DFT results

one W atom on an ideal, vacancy-free hexagonal bilayer SiO2 film (free-standing) was studied in rev-vdW-DF2 on r2SCAN+rVV10 geometries (remark: the same calculation in r2SCAN+rVV10 missed its lab check; the top is a crossing of two electronic states), where its saddle-point energy for passing through, measured from the free-atom limit equals 0.78 eV.

Within RPBE on r2SCAN+rVV10 geometries, single Zr atom on freestanding 1T-HfS2 monolayer with one S vacancy in the top S layer (remark: the same calculation in r2SCAN+rVV10 missed its lab check; may not be converged) is found to have a saddle-point energy for passing through, measured from the free-atom limit of -2.75 eV and a ΔETS for passing through the sheet (ref. adatom on pristine sheet) of 1.87 eV.

Within RPBE-D3(0) on r2SCAN+rVV10 geometries, single S atom on free-standing 1L h-BN with a 5-7-7-5 Stone–Wales defect (the relaxed defect's two sides differ, and one is called the upper) (remark: r2SCAN+rVV10 missed the one such barrier measured; bonds of the sheet break open; new bonds form within the sheet; leaves out a step that changes one of the sheet's bonds; the atom heals the defect; partly strain, at r2SCAN+rVV10's lattice constant) is found to have an E(TS) − E(sheet) − E(free atom) for passage through the sheet of -1.37 eV and an ETS for crossing the sheet vs an adatom on the pristine sheet of -0.65 eV.